{"compound": "orthorhombic YBi3O4Se2", "space_group": "#38", "method": "DFT (r2SCAN)", "maximum distance from Se to its first-shell neighbors [Å]": 3.870}
{"compound": "monoclinic K3GeSe3", "space_group": "#12", "system": "-2.4% biaxial strain parallel to (010)", "method": "DFT (r2SCAN)", "maximum distance from Se to its first-shell neighbors [Å]": 2.361, "strain along the (010) plane normal [%]": 1.829}
{"compound": "triclinic Hf2TiSe3S3", "space_group": "#1", "method": "r2SCAN+D3(BJ)", "maximum distance from Se to its first-shell neighbors [Å]": 2.666}
{"compound": "ZnCdSSe", "space_group": "Cm", "system": "at 1.5 GPa", "method": "DFT (r2SCAN)", "maximum distance from Se to its first-shell neighbors [Å]": 2.636, "volume change [%]": -2.256}